[HSE12s] Y2ScHf3Ir6 (space group Immm, no. 71): atomic volume = 18 Å^3/atom